Compound & Space group & measured & Theory & Shear modulus [GPa] & Young's modulus [GPa] \\
\hline
K2Hf3Pd9P7 & P-6 & - & DFT-r2SCAN & 57 & 148 \\
WMoSi4 & P4/mmm & - & DFT-r2SCAN & 203 & 469 \\
Al7MnTa4 & R-3m & - & DFT-r2SCAN & 125 & 300 \\
CoGd16Si7O40 & P1 & - & DFT-r2SCAN & 55 & 146 \\
BaMgGa2 & I41/amd & - & r2SCAN+rVV10 & 21 & 51 \\
Co2MoO4(TeO3) & R3 & - & r2SCAN+U+rVV10 & 15 & 40 \\
KSr2YPtZn3 & P3m1 & - & r2SCAN+rVV10 & 7 & 19 \\
NbGaSi22O48 & C2 & - & r2SCAN+rVV10 & 38 & 86 \\
IrRu3Y2 & R-3m & - & DFT-r2SCAN & 48 & 133 \\
NiReSiP & P6_3mc & - & DFT-r2SCAN & 87 & 229 \\
Ba2Fe2GeO7 & Cc & - & r2SCAN+U & 29 & 76 \\
CrGeSbO6 & P4_2nm & - & r2SCAN+U & 128 & 324 \\
PtLaN & I4/mmm & - & r2SCAN+rVV10 & 39 & 106 \\
Ir4BaCsAs4 & P4/mmm & - & DFT-r2SCAN & 44 & 109 \\
SbO5As & P2_12_12_1 & - & r2SCAN+rVV10 & 46 & 112 \\
AlGaBe2As2Te2 & Pm & - & r2SCAN+rVV10 & 43 & 107 \\
anhydrous beryllium sulfate & R-3 & - & r2SCAN+rVV10 & 22 & 52 \\
Sc4NiPd3 & Im-3m & - & DFT-r2SCAN & 43 & 115 \\
BiY2N & P4/nmm & - & DFT-r2SCAN & 27 & 73 \\
Sn2Pt9Tm & P-3m1 & - & DFT-r2SCAN & 71 & 191 \\
Au4Pd4NiTa & Cmmm & - & DFT-r2SCAN & 44 & 122 \\
AlGa26NbTi8BaO5 & I4mm & - & DFT-r2SCAN & 84 & 205 \\
silicon(IV) oxide & Ia-3d & SiO2 (amorphous): shear modulus 31.3 GPa (293 K), Young's modulus 72.4 GPa (fiber) & DFT-r2SCAN & 31 & 82 \\
LuCaLi3SiN4 & P2_1/m & - & DFT-r2SCAN & 101 & 235 \\